First-principles data

| formula | symmetry | theory | remark | result |
|---|---|---|---|---|
| CrB-type NiB(010) covered by hexagonal TaS₂(0001) | - | r2SCAN+rVV10 | - | work of separation per unit area 1.40 J/m2; shortest nearest-neighbor distance across the interface 2.21 Å; V_CPD 1.00 eV |
| Ga₀.₆₈₇₅In₀.₃₁₂₅As/Al₀.₅Ga₀.₅As₀.₃₇₅Sb₀.₆₂₅ heterojunction, (001) orientation, at the in-plane lattice constant of In₀.₃₇₅Al₀.₆₂₅As | - | HSE06 + spin-orbit coupling | - | conduction band offset of Al0.5Ga0.5As0.375Sb0.625 with respect to Ga0.6875In0.3125As 0.895 eV; valence band offset of Ga0.6875In0.3125As with respect to Al0.5Ga0.5As0.375Sb0.625 -0.359 eV; calculated energy gap of Ga0.6875In0.3125As 0.719 eV; calculated energy gap of Al₀.₅Ga₀.₅As₀.₃₇₅Sb₀.₆₂₅ 1.25 eV |
| cubic C(100) covered by cubic ZnSe(100) | - | r2SCAN+rVV10 | - | shortest nearest-neighbor distance across the interface 1.91 Å |
| orthorhombic HfTaNi₂Al₂ | Cmc2₁ | DFT (r2SCAN) | - | bulk modulus B0 172 GPa |
| bilayer with MgAl₂S₄ on top of ZrS₂ | - | HSE06 with r2SCAN's spin-orbit shift | - | calculated energy gap of ZrS₂ 1.98 eV; calculated energy gap of MgAl₂S₄ 3.02 eV |
| Fm-3m LiCl(100) on Pnma Sr2Sn(001) | - | r2SCAN+rVV10 with HSE06 band edges | - | valence band offset of LiCl with respect to Sr₂Sn -5.39 eV; conduction band offset of LiCl with respect to Sr₂Sn 1.97 eV |
| β-Li₃Sb(111) covered by tetragonal TiAl(110) | - | r2SCAN+rVV10 | - | shortest nearest-neighbor distance across the interface 2.51 Å; interface dipole Δ 1.52 eV |
| P63/mcm Nb5N6(10-12) on P-31m PbSb2O6(10-11) | - | r2SCAN+rVV10 with HSE06 band edges | this method failed a lab check: a barrier's change between two metals on one substrate | electron Schottky barrier 0.695 eV; hole Schottky barrier 2.52 eV |
| hexagonal BeO(112̄0) covered by cubic Fe(100) | - | r2SCAN+rVV10 | this method failed a lab check: work of separation | work of separation per unit area 0.787 J/m2 |
| amorphous Al0.5Y0.5O0.91N0.39 on 4H-SiC | - | DFT (r2SCAN) | a learned potential made the glass | dielectric film density 4.11 g/cc; insulator ε∞ 3.88 |
| Ga₀.₄₃₇₅In₀.₅₆₂₅As/In₀.₁₂₅Ga₀.₈₇₅As₀.₆₂₅Sb₀.₃₇₅ heterojunction, (001) orientation, at the in-plane lattice constant of InP | - | HSE06 + spin-orbit coupling | - | conduction band offset of In0.125Ga0.875As0.625Sb0.375 with respect to Ga0.4375In0.5625As 0.322 eV; valence band offset of Ga0.4375In0.5625As with respect to In0.125Ga0.875As0.625Sb0.375 -0.327 eV; calculated energy gap of Ga0.4375In0.5625As 0.601 eV; calculated energy gap of In₀.₁₂₅Ga₀.₈₇₅As₀.₆₂₅Sb₀.₃₇₅ 0.596 eV |
| fcc Cu(111) covered by cubic HoTl(111) | - | r2SCAN+rVV10 | - | work of separation per unit area 2.33 J/m2; shortest nearest-neighbor distance across the interface 2.62 Å; V_CPD -0.738 eV |
| Hf2ReAl | Fm-3m | DFT (r2SCAN) | - | shear modulus G 78 GPa; E-modulus 203 GPa |
| cubic Si(111) covered by cubic VH₂(111) | - | r2SCAN+rVV10 | - | shortest nearest-neighbor distance across the interface 2.11 Å |
| Pm-3m CoAl(110) on R-3c GaF3(10-14) | - | r2SCAN+rVV10 with HSE06 band edges | this method failed a lab check: a barrier's change between two metals on one substrate | electron Schottky barrier 1.80 eV; hole Schottky barrier 5.96 eV |
| AlAs0.375Sb0.625/ZnTe on ZnTe(110) | - | HSE06 + spin-orbit coupling | this method failed a lab check: barrier for electrons | conduction band offset of ZnTe with respect to AlAs₀.₃₇₅Sb₀.₆₂₅ 0.237 eV |
| cubic SrS(100) covered by tetragonal CoPt(001) | - | r2SCAN+rVV10 | this method failed a lab check: work of separation | work of separation per unit area 1.23 J/m2 |
| Nb(110) on MgF₂(101) (rutile structure) | - | r2SCAN+rVV10 with HSE06 band edges | - | electron Schottky barrier 2.63 eV |
| Ge/Ge₀.₃₄₃₇₅Si₀.₆₅₆₂₅ heterojunction, (001) orientation, at the in-plane lattice constant of Si₀.₇₅Ge₀.₂₅ | - | HSE06 + spin-orbit coupling | - | conduction band offset of Ge0.34375Si0.65625 with respect to Ge -0.275 eV; valence band offset of Ge with respect to Ge0.34375Si0.65625 0.687 eV; calculated energy gap of Ge 0.583 eV; calculated energy gap of Ge0.34375Si0.65625 0.996 eV |
| cubic CaTe(100) covered by cubic KCl(100) | - | r2SCAN+rVV10 | - | work of separation per unit area 0.548 J/m2; shortest nearest-neighbor distance across the interface 3.01 Å; interface dipole Δ -1.79 eV |
| cubic CaSe(100) covered by orthorhombic TiGe₂(010), lattice match 2 | - | r2SCAN+rVV10 with HSE06 band edges | this method failed a lab check: a barrier's change between two metals on one substrate | electron Schottky barrier 0.919 eV; hole Schottky barrier 1.93 eV |
| orthorhombic TiTaB₃ | Cmcm | DFT (r2SCAN) | - | net magnetization 0.00 μB/atom |
| cubic CdS(110)/cubic BaSnO₃(110) heterostructure, lattice match 3 | - | r2SCAN+rVV10 with HSE06 band edges | - | valence band offset of CdS with respect to BaSnO₃ 1.23 eV; conduction band offset of CdS with respect to BaSnO₃ 0.751 eV |
| rhombohedral Y₂(O₂)₃ | R3̄c | DFT (r2SCAN) | - | ΔEf -2.25 eV atom⁻¹ |